| formula | space group | case | theory | remark | magnetic moment per atom [μ_B/atom] | observed |
|---|---|---|---|---|---|---|
| AlNi2PtCo4 | R-3m | - | WC | - | 0.84 | - |
| CrRb3Br6 | I4/mmm | - | r²SCAN | - | 0.30 | - |
| Mn3InC | Pm-3m | - | AM05 | - | 0.84 | - |
| Cu2As2O7 | C2/m | - | PBE+D3(BJ) | not the ground state | 0.17 | - |
| 1T-VTe2 | P-3m1 | - | LDA | - | 0.00 | - |
| MnCuSb | I-4m2 | uniaxially strained by -2% along [001] | PBEsol | - | 0.00 | - |
| NiNaGeO4 | P212121 | - | PBE+U | - | 0.00 | - |
| CrLiNa2F7 | Ima2 | - | PBE+U | - | 0.18 | - |
| H12CuSnN2O6 | P-1 | +1.5% biaxial strain in the (100) plane | PBEsol+D3(BJ) | - | 0.05 | - |
| Al8Ga2Fe2Gd | Cmcm | - | PBE+U | - | 0.54 | - |
| Ni2Ge2O7 | C2/m | - | r²SCAN | - | 0.18 | - |
| Ni | Fm-3m | at 12 GPa | PBEsol | - | 0.62 | Ni (Fm-3m) at ambient pressure: saturation moment per atom 0.6 μB (bulk value) |
| YCrO3 | Pnma | +1.2% shear strain between [100] and [001] | PBE+U | not the ground state | 0.60 | - |
| HfVTi2O8 | Cmm2 | -1% biaxial strain in the (100) plane | PBEsol | - | 0.08 | - |
| VPtSi | P63/mmc | biaxially strained by -1.5% in the (0001) plane | rSCAN | - | 0.74 | - |
| MnSrF4 | I4/mcm | - | PBEsol+U | - | 0.83 | - |
| NiAg3 | Pm-3m | on the lattice of PtAg3 | PBEsol | - | 0.00 | - |
| NbCoLiO4 | P4322 | - | optB88-vdW | - | 0.43 | - |
| RhSr2O4 | I4/mmm | - | LDA | - | 0.09 | - |
| Co3RuSi4 | R3 | uniaxially strained by -3% along [1-100] | PBEsol | - | 0.10 | - |
| Mn3PtO | P-4m2 | - | r²SCAN | - | 0.00 | - |
| Ni11Fe4Mn | Cm | - | AM05 | - | 1.31 | - |
| VO2 | Pmc21 | biaxially strained by +1.5% in the (001) plane | PBE | not the ground state | 0.00 | - |
| PdCoMn2 | P4/mmm | - | r²SCAN | - | 2.32 | - |